Calculations on CoCp2 adsorbed on bare Rh(111) (coverage 1.01 per nm², intact) with rev-vdW-DF2 (remark: partly dissociated, with a bond stretched by over 18%) yield a shortest bond from adsorbate Co to surface Rh of 2.41 Å.